First-principles data

Formula; Symmetry; Case; Theory; Energy relative to the unstrained cell [meV/atom]; Mean in-plane stress, positive in tension [GPa]
tetragonal NaAuC2; P4/mmm; +1% biaxial strain in the (001) plane; PET-MAD-S 1.6 (machine-learned potential); 0.714; 0.636